Calculated properties

Formula, Symmetry, Case, Theory, Result, measured
plutonium monoantimonide (PuSb), P4/mmm, -, PBEsol+SOC, "density of states within about 0.2 eV of the Fermi level 2.470 states/eV per atom; largest spin moment on one atom 5.066 μB; largest orbital moment on one atom, in size 2.136 μB", PuSb (Fm-3m): ordered moment 0.63 μB (for Pu)
Se6TaTi2, C2/m, under biaxial strain of -1.2% in the (001) plane, r2SCAN+D3(BJ), "density of states within about 0.2 eV of the Fermi level 0.401 states/eV per atom; energy relative to the unstrained cell 1.621 meV/atom; mean in-plane stress, positive in tension -0.928 GPa", -
Ga3Ir5, Cmmm, -, PBEsol, density of states within about 0.2 eV of the Fermi level 0.756 states/eV per atom, -
RaIrNiSe6, P312, on the lattice of RaIrPtSe6, r²SCAN, density of states within about 0.2 eV of the Fermi level 0.542 states/eV per atom, -
Ag5Li3, P4/mmm, 6 GPa, PBEsol, density of states within about 0.2 eV of the Fermi level 0.323 states/eV per atom, -
Nb5V3, P4/mmm, fixed V3Mo5 cell, PBEsol+SOC, density of states within about 0.2 eV of the Fermi level 1.480 states/eV per atom, -
Mn2V, Fd-3m, -, r²SCAN, density of states within about 0.2 eV of the Fermi level 1.564 states/eV per atom, -
Ag4Lu, I4/m, -, WC+SOC, density of states within about 0.2 eV of the Fermi level 0.324 states/eV per atom, -